1. bcc Mo(110)/Mo(110) interface with 7.1 × 10¹⁴ S atoms/cm² between the two sides, bottom-to-top order, close-packed directions parallel: r2SCAN + Landauer transport (remark: this method missed its lab check on sharp joins of pure metals; an idealized interface) specific resistance 0.923 fΩ m², mean electron reflection probability 51.7 %, Landauer conductance per area 0.5596 ×10¹⁵ S/m²
2. gaseous SnH3(CF3), name: trihydrido(trifluoromethyl)tin: binary-encounter-Bethe (BEB) theory on Hartree-Fock orbitals with an ωB97M-V threshold (remark: not checked against measurements) electron-impact ionization rate coefficient (Maxwellian electrons, kT = 2 eV) 9e-17 m³/s, electron-impact ionization rate coefficient (Maxwellian electrons, kT = 3 eV) 9.6e-16 m³/s, electron-impact ionization rate coefficient (Maxwellian electrons, kT = 5 eV) 7.8e-15 m³/s, electron-impact ionization rate coefficient (Maxwellian electrons, kT = 10 eV) 4.8e-14 m³/s
3. pseudomorphic Ir on TiN(111), with a full layer of O in the places of the next N, 3 monolayers: r2SCAN+rVV10 (remark: an idealized termination) work function 5.09 eV, shortest distance from the first layer to substrate O 2.08 Å, Bader charge per atom of the first layer 0.15 e, magnitude of the top layer's Hirshfeld spin moment per atom 0.00 μB, top layer's d-band centre relative to the Fermi level -1.84 eV
4. bare Ru(0001), HfI4 adsorbed on a full inhibitor layer of pyridine (bound by pyridine → pyridine*; 2.5 per nm²), 1.57 nm² cell: transition-state theory on optB88-vdW//r2SCAN+rVV10 (remark: not checked against measurements; with estimated vibrations) Arrhenius activation energy of molecular desorption (250 °C) 0.65 eV, log10 of the rate constant of molecular desorption in s⁻¹ (150 °C) 10.0, log10 of the rate constant of molecular desorption in s⁻¹ (250 °C) 11.5, log10 of the rate constant of molecular desorption in s⁻¹ (350 °C) 12.5
5. HfZrO4 [Pc], vacancy of Hf next to a vacancy of O, polar orthorhombic phase, Hf and Zr in alternate (001) planes, charge -1, spin 1/2, on the O site with 2 Hf and 1 Zr at a mean 2.11 Å, about C1 symmetry, nucleus: Zr with 7 O at 2.10 to 2.25 Å, 2.1 Å from the atom with the most spin: r2SCAN on HSE06 geometries (remark: this charge is never the stable one) quadrupole coupling eQVzz/h of ⁹¹Zr -28.6 MHz, net spin on the atom (in its Voronoi cell) -0.007 electrons
6. BeO (beryllium oxide) [P6_3mc], (0001) I1 intrinsic stacking fault, ε⊥ = +3% (tension positive), energies as enthalpies at the resulting constant normal stress, period 47 Å: HSE06 on r2SCAN geometries (remark: not checked against measurements) computed band gap narrowing 0.024 eV, valence band edge relative to the perfect crystal's 0.016 eV, conduction band edge relative to the perfect crystal's -0.008 eV, computed band gap without the fault 9.169 eV
7. the gas-phase reaction Ti(C5Me5)H3 → Ti(C5Me5)H2 + H: a collision-limit estimate on r2SCAN-D4//PBE0-D3(BJ) (remark: not checked against measurements; a structure keeps a stray imaginary mode) log10 of an upper bound on the high-pressure rate constant in s⁻¹ (200 °C) -9.6, log10 of an upper bound on the high-pressure rate constant in s⁻¹ (300 °C) -4.7, log10 of an upper bound on the high-pressure rate constant in s⁻¹ (400 °C) -1.2
8. InGaZnO4 (IGZO) [P2/m], Sn substituting for Ga next to an O-site vacancy (Sn_Ga–V_O), cation-ordered structure, O site coordinated by 2 Ga + 2 Zn, average distance 1.99 Å, total magnetic moment 0 μB for q = +3 and 1 μB for q = +2, metastable configuration for q = +3: DFT-r2SCAN (remark: one charge is never the lowest (negative U); the pair isn't bound at some charges; one charge would lose its carrier to a band; the carrier changes its orbital on the way; from an extrapolated curve; such barriers missed their lab check, and real ones can be far lower) classical capture barrier from the configuration-coordinate curves (electron capture at charge +3) 0.07 eV
9. Gd-doped antipolar orthorhombic Pbca Hf0.5Zr0.5O2 with 6.25% Gd on the cation sites and 1.56% charge-compensating O vacancies on the O sites, epitaxial constraint: polar phase (001), biaxial strain -3%, orientation of lowest energy for this phase, 1 SQS, Hf15Zr15Gd2O63: HSE06 on r2SCAN+rVV10 geometries (remark: not checked against measurements; 4f levels left out) highest filled level relative to the polar Pca21 film's (aligned at the anions) -0.18 eV, lowest empty level relative to the polar Pca21 film's (aligned at the anions) -0.04 eV
10. NbP (niobium phosphide) [I4_1md], free-standing (100) nanofilm (thickness 1.17 nm), 7 ML thick: PBEsol + non-self-consistent spin-orbit coupling on rescaled r2SCAN geometries (remark: functionals differ widely on its moments) density of states at the Fermi level 0.371 states/(eV atom)
11. alpha-Ga2O3 [R-3c], Cr on Ga's site: G0W0 from r2SCAN + r2SCAN relaxation energies (remark: less sure for a partly filled d or f shell; the host's gap may be too narrow; not converged with the cell's size; not checked against measurements) transition level above valence band (+3/+2) 1.00 eV
12. the gas-phase reaction PbMe → Pb + Me: a collision-limit estimate on r2SCAN-D4//PBE0-D3(BJ) (remark: not checked against measurements; spin-orbit coupling is treated only roughly) log10 of an upper bound on the high-pressure rate constant in s⁻¹ (200 °C) 0.8, log10 of an upper bound on the high-pressure rate constant in s⁻¹ (300 °C) 3.3, log10 of an upper bound on the high-pressure rate constant in s⁻¹ (400 °C) 5.0